DFT results

[PBE0] CdHgSTe (space group No. 156), uniaxially strained by -0.5% along [0001]: calculated smallest direct gap = 0.492 eV